Computed values

Calculations on F7KPdRu (space group C2/c, No. 15) with r²SCAN yield a heat of formation of -2.07 eV/atom. With r²SCAN, we obtain for BiW3O9 (space group P6/mmm) a heat of formation of -2.06 eV/atom. Calculations on O3Re (space group Cmcm, No. 63) with GGA-PBE yield a heat of formation of -1.48 eV/atom. As measured, O3Re (Pm-3m) has a formation enthalpy of -1.59 eV/atom (298 K). With r2SCAN+U, we obtain for CrGeHO4 (space group Pm, No. 6) a heat of formation of -1.89 eV/atom. With GGA-PBE, we obtain for Cr3Mn3BP2 (space group P-62m) a heat of formation of -0.38 eV/atom. Calculations on Bi3Na3Zn2 (space group Cmcm, No. 63) with r2SCAN+rVV10 yield a heat of formation of -0.27 eV/atom. With r2SCAN+U, we obtain for AgCrF5 (space group C2/c, No. 15) a heat of formation of -2.28 eV/atom. With r²SCAN, we obtain for Cl4CoCs5F4 (space group P4/mmm, No. 123) a heat of formation of -2.38 eV/atom. Calculations on F6Li2RbY (space group P2/c, No. 13) with r²SCAN yield a heat of formation of -3.59 eV/atom. With r²SCAN, we obtain for GaPaRu2 (space group P63/mmc, No. 194) a heat of formation of -0.50 eV/atom. Calculations on Sc2O2S (space group P-3m1) with r²SCAN yield a heat of formation of -3.33 eV/atom. In experiments on Sc2O2S (hexagonal, P63/mmc), the formation enthalpy is -3.789 eV/atom (298 K). Calculations on Co6PdPt (space group P-6m2) with r²SCAN yield a heat of formation of -0.06 eV/atom.